Simulation summary

According to DFT (r2SCAN), ThSbS in P4/nmm (fixed ThSbSe cell) has an average nearest-neighbor distance ⟨dNN⟩ of 2.954 Å and an average nearest-neighbor distance at the 5-coordinate S site of 3.070 Å.

According to DFT-PBE, Zn₇S₄Se₃ in R3m (biaxially strained by -0.75% in the (0001) plane) has a volume of 22 Å³ per atom.

According to PBE0@PBE, YInGa₄Al₂N₈ in Pm (+2.4% [100] uniaxial strain) has a calculated energy gap of 3.2 eV.

According to DFT-PBE, InCu₃O₂ in R3̄m has a formation enthalpy of -0.5 eV per atom.

At the r2SCAN+D3(BJ) level, In2SSe2 in P-3m1 (+2% biaxial strain in the (0001) plane, other dimensions held) shows a strain energy of 8.169 meV atom⁻¹ and an average in-plane stress (σxx + σyy)/2 (tensile > 0) of 2.573 GPa.

At the LAK level, TiHfCN in Pm shows a density of states within about 0.4 eV of the Fermi energy of 0.282 states/eV per atom.

At the PBE+D3(BJ) level, ScI₃ in P3̄1m shows a mass density of 4.782 g/cm³, an average nearest-neighbor distance ⟨dNN⟩ of 2.876 Å, a unit cell dimension a of 7.103 Å, a lattice parameter c of 6.765 Å and an average nearest-neighbor distance at the 6-coordinate Sc site of 2.876 Å. Experiment gives ScI3 (R-3) a density of 4.7 g/cm³.

According to rev-vdW-DF2, SnGe3Se3Te in Pm (+3.6% shear strain between [100] and [010]) has a strain energy of 4.268 meV atom⁻¹ and a tangential stress of 1.472 GPa.

According to DFT-PBE, CdZn3Te4 in Amm2 has a volume of 31 Å³ per atom.

According to PBE+D3(BJ), W₂MoReS₈ in P6̄m2 (shear strain of +1.5% between the [11̄00] and [0001] directions) has a calculated energy gap of 0.0 eV.

At the DFT (r2SCAN) level, MgZnSe2 in P3m1 (remark: without LO-TO splitting) shows a maximum zone-center phonon frequency (no LO-TO splitting) of 294 cm⁻¹.

At the DFT-PBE level, Sr6CN2Te in P4/mmm (at 4 GPa) (remark: doubtful: the gap is so narrow that the bands may be crossed or inverted) shows a calculated smallest valence-to-conduction band gap at the same k-point of 0.130 eV.

At the PET-MAD-S 1.6 (machine-learned potential) level, Li₂HfWSe₆ in R3 (remark: without LO-TO splitting) shows a maximum zone-center phonon frequency (no LO-TO splitting) of 310 cm⁻¹.

According to WC, TiZrS₄ in P3m1 (+1.5% [112̄0] uniaxial strain) has a calculated smallest valence-to-conduction band gap at the same k-point of 0.295 eV.

At the PBE+U level, Ba₃MnPtO₆ in R3̄c shows a maximum site-projected spin moment of 4.590 Bohr magnetons.

According to HSE06@PBE, SnSi₂O₆ in C2 has a calculated energy gap of 5.1 eV.

At the PBE+D3(BJ) level, Ba₂LaCu₃O₇ in Pmmm (+3% [001] uniaxial strain) (remark: doubtful) shows a density of states within about 0.4 eV of the Fermi energy of 0.343 states/eV per atom.

At the DFT-PBEsol level, GaAl2P2N in P3m1 shows a volume of 17 Å³ per atom.

At the DFT-PBE level, B₄C₃ in R3̄m shows a volume of 6 Å³ per atom.

At the PBE+U level, Li₅Ag₃CrO₆ in P6₃cm shows a formation enthalpy of -1.6 eV per atom.

According to PET-MAD-S 1.6 (machine-learned potential), KClF₄ in I4/mcm has a formation enthalpy of -1.5 eV per atom.

At the DFT-PBEsol level, LaAl2Ge2 in P-3m1 shows a density of states within about 0.2 eV of the Fermi energy of 0.369 states/eV per atom.

According to DFT (LDA), Ag₂InAlO₄ in P1̄ (ordered P1̄ structure) has a formation enthalpy of -1.8 eV per atom.

At the DFT-PBE level, PbSrTi₂O₆ in P4/mmm shows a volume of 12 Å³ per atom.